{"formula": "PdNiTe", "sg": "Pnma", "case": "(010) surface, 3.7 Å film", "xc": "r2SCAN meta-GGA", "ionization potential [eV]": 4.62}
{"formula": "monoclinic Hf3S2Se3Te", "sg": "Cm", "case": "ultrathin sheet, 1-layer slab", "xc": "HSE06+D3", "ionization potential [eV]": 5.54}
{"formula": "orthorhombic ordered Si0.5Ge0.5O2", "sg": "Cmmm", "case": "(010) facet, 6.1 Å slab", "xc": "r2SCAN+rVV10", "ionization potential [eV]": 8.38}
{"formula": "GeGaSbSe", "case": "ultrathin sheet", "xc": "HSE12s", "remark": "doubtful", "ionization potential [eV]": 5.40}
{"formula": "orthorhombic Sr2HfTe4", "sg": "Pbam", "case": "(010) facet, 6.6 Å slab", "xc": "r2SCAN meta-GGA", "ionization potential [eV]": 4.56}
{"formula": "β-NaFeO2-type lithium indium disulfide", "case": "(100) facet, 13.8 Å slab", "xc": "r2SCAN meta-GGA", "ionization potential [eV]": 6.15}
{"formula": "scandium orthoaluminate perovskite", "sg": "Pnma", "case": "(100) facet, 7.8 Å slab", "xc": "DFT (PBEsol)", "ionization potential [eV]": 6.49}
{"formula": "Rb2AuCuTe2", "case": "(100)-cut slab, approximately 8 Å thick, indexed in the ordered unit cell, with Tl on the outermost Rb sites", "xc": "PBEsol+SOC", "ionization potential [eV]": 4.58}
{"formula": "tetragonal HgZn2SSe2", "sg": "I-4m2", "case": "(100) facet, 8.0 Å slab", "xc": "AM05", "ionization potential [eV]": 5.32}
{"formula": "Sr2InNbO6", "sg": "P21/c", "case": "(010) surface, 5.8 Å film", "xc": "r2SCAN+D3(BJ)-ATM", "ionization potential [eV]": 5.11}
{"formula": "monoclinic Bi2Te2Se", "sg": "P21/m", "case": "(010) facet, 8.7 Å slab", "xc": "DFT (PBEsol)", "ionization potential [eV]": 5.32}
{"formula": "CsHO", "sg": "Pnma", "case": "(010) surface, 8.6 Å film", "xc": "DFT (PBEsol)", "ionization potential [eV]": 3.26}